Computed values

Q: What does r2SCAN give for the lithium samarium erbium selenide Li₂SmErSe₄ [P2/m, monoclinic]?
A: The hole effective mass perpendicular to the bc plane is 0.35 m0, the effective hole mass along the crystallographic c axis is 1.9 m0 and the m*h,b is 1.9 m0.

Task: estimate the r²SCAN+rVV10 result for C10H10Br2O6 [Cc].
Answer: m*h,b 1.7 m0 and hole band mass in a direction inclined at 10° to [001] 36 m0

Q: What does r²SCAN+rVV10 give for RbSrI₂Br [P4/mmm, tetragonal]?
A: The mh (∥ ab) is 0.94 m0.

Q: What does r2SCAN give for the potassium praseodymium fluoride KPrF₄ [Pnma, orthorhombic]?
A: The m*h,b is 16 m0, the effective hole mass parallel to a is 23 m0 and the effective hole mass along the crystallographic c axis is 25 m0.

Q: What does r2SCAN give for 1:2 ordered perovskite Ba₃CaTa₂O₉?
A: The mh (∥ ab) is 2.2 m0 and the effective hole mass along the crystallographic c axis is 2.7 m0.

Task: estimate the r²SCAN+rVV10 result for NaCdPSe₄ [I-4, tetragonal].
Answer: mh (∥ ab) 1.5 m0 and effective hole mass along the crystallographic c axis 4.3 m0

Q: What does r²SCAN+rVV10 give for NaAgCaCl4 [Imma]?
A: The m*h,b is 2.7 m0, the effective hole mass along the crystallographic c axis is 3.1 m0 and the effective hole mass parallel to a is 4.6 m0.

Q: What does r2SCAN give for CsSb₂F₇ [C2/c, monoclinic]?
A: The effective hole mass along the crystallographic c axis is 2.3 m0, the m*h,b is 2.7 m0 and the effective hole mass parallel to a is 8.2 m0.

Q: What does r²SCAN+U+rVV10 give for Tl2WBr6 [I4/m]?
A: The mh (∥ ab) is 2.4 m0 and the effective hole mass along the crystallographic c axis is 1.4 m0.

Task: estimate the r²SCAN+rVV10 result for the Na-Li-Ce-Bi compound NaLi₂CeBi₂ [P-3m1, trigonal].
Answer: mh (∥ ab) 1.6 m0 and effective hole mass along the crystallographic c axis 0.22 m0

Task: estimate the r²SCAN+rVV10 result for Rb₂GeAs₂ [Ibam, orthorhombic].
Answer: effective hole mass along the crystallographic c axis 0.54 m0, m*h,b 1.6 m0 and effective hole mass parallel to a 2.6 m0

Q: What does r²SCAN+rVV10 give for Rb₅Br₄Cl [I4/mmm, tetragonal]?
A: The mh (∥ ab) is 2.2 m0 and the effective hole mass along the crystallographic c axis is 32 m0.